DFT results

SevenNet-0+D3(BJ) (machine-learned potential) predicts that InAlO₃ (C2/m) has a lowest zone-center optical phonon frequency (negative if imaginary) of 73.08 1/cm.